First-principles data

| crystal | space group | method | volume per atom [Å3/atom] |
|---|---|---|---|
| WMoIrCo2Cu3 | Pm | PBEsol | 12.5 |
| CdMgO2 | R-3m | PBEsol | 11.2 |